Simulation summary

With RPBE on r2SCAN geometries, we obtain for dissolved Cu in OsAl (space group Pm3̄m) (rich limits set by the pure elements or spontaneous vacancies, ignoring other compounds) (remark: the same calculation in r2SCAN missed its lab check; this route is in doubt) an equilibrium activation energy of diffusion by Os vacancies, from its most stable site (Os-rich) of 3.90 eV, an equilibrium activation energy of diffusion by Al vacancies, from its most stable site (Os-rich) of 6.10 eV, an equilibrium activation energy of diffusion by Os vacancies, from its most stable site (Al-rich) of 3.17 eV and an equilibrium activation energy of diffusion by Al vacancies, from its most stable site (Al-rich) of 8.28 eV.